First-principles data

4H-SiC, substitutional osmium impurity at the silicon site (OsSi), 4H polytype, charge -1, spin 1/2, on the hexagonal site of Si, about Cs symmetry, nucleus: C with 3 Si at 1.83 to 1.84 Å and 1 Os at 2.06 Å, 2.06 Å from the atom with the most spin; PBEsol on HSE06 geometries; isotropic ¹³C hyperfine coupling constant 4.80 MHz; anisotropic ¹³C HFC A_aniso (A∥ = A_iso + 2A_aniso) 4.95 MHz; spin-up minus spin-down electron count in the atom's Voronoi cell 0.062 electrons